Computed values

1. LaSeS in Cm: HSE formation energy referenced to the Immm phases of LaSe$_{2}$ and LaS$_{2}$ 16.97 meV atom⁻¹